Calculated properties

formula  functional  remark  result
cubic gallium phosphide (110)/rhombohedral RbSmO$_{2}$(10$\bar{1}$4) stack  r2SCAN+rVV10  -  work of separation 0.641 J m-2; d$_{min}$ (film–substrate) 1.85 Å; interfacial dipole 2.09 eV
aluminum(111) deposited on sodium fluoride (001) (rock salt type)  r2SCAN+rVV10  this method failed a lab check: a work of adhesion's change between two substrates  work of separation 0.290 J m-2; effective work of adhesion min(W$_{sep}$, 2γ_metal) 0.286 J m-2; θ$_{c}$ 136 degrees
orthorhombic Ta$_{5}$B$_{6}$(111)/tetragonal ditantalum boride (211) stack  r2SCAN+rVV10  -  work of separation 4.62 J m-2; d$_{min}$ (film–substrate) 2.14 Å; ΔΦ (Ta$_{5}$B$_{6}$ relative to Ta$_{2}$B) -0.115 eV
P212121 BaSiO3(001) on C2/m Ga2O3(100)  r2SCAN+rVV10  -  work of separation 1.08 J m-2; d$_{min}$ (film–substrate) 1.93 Å; interfacial dipole -1.85 eV
tetragonal Nb$_{3}$Si$_{2}$(110)/trigonal calcium metaantimonate (10$\bar{1}$1) stack  r2SCAN+rVV10  this method failed a lab check: work of separation  work of separation 3.46 J m-2
I4/m Nb5Se4(110) on Im-3m W(110)  r2SCAN+rVV10  -  work of separation 2.56 J m-2; d$_{min}$ (film–substrate) 2.50 Å; ΔΦ (Nb$_{5}$Se$_{4}$ relative to W) -1.35 eV
cubic rubidium fluoride (100)/cubic gallium arsenide (100) stack  r2SCAN+rVV10  -  work of separation 0.538 J m-2; d$_{min}$ (film–substrate) 2.04 Å; interfacial dipole -2.66 eV
cubic platinum(110)/cubic TiRu(110) stack, lattice match 4  r2SCAN+rVV10  -  work of separation 5.18 J m-2; d$_{min}$ (film–substrate) 2.46 Å; ΔΦ (Pt relative to TiRu) 1.06 eV
Fm-3m BaO(100) on Fdd2 Sr3As4(110)  r2SCAN+rVV10  -  work of separation 0.503 J m-2; d$_{min}$ (film–substrate) 2.33 Å; interfacial dipole -1.67 eV
orthorhombic AlGaN$_{2}$(100) [wurtzite (11-20)]/cubic calcium fluoride (110) stack  r2SCAN+rVV10  -  work of separation 1.53 J m-2; d$_{min}$ (film–substrate) 1.76 Å; interfacial dipole 2.29 eV
cubic Pd$_{16}$S$_{7}$(110)/cubic copper(100) stack, lattice match 2  r2SCAN+rVV10  -  work of separation 2.98 J m-2; d$_{min}$ (film–substrate) 2.45 Å; ΔΦ (Pd$_{16}$S$_{7}$ relative to Cu) 0.242 eV
CuPd(110) deposited on lead fluoride (111) (fluorite type)  r2SCAN+rVV10  this method failed a lab check: a work of adhesion's change between two substrates  work of separation 0.810 J m-2; effective work of adhesion min(W$_{sep}$, 2γ_metal) 0.811 J m-2; θ$_{c}$ 126 degrees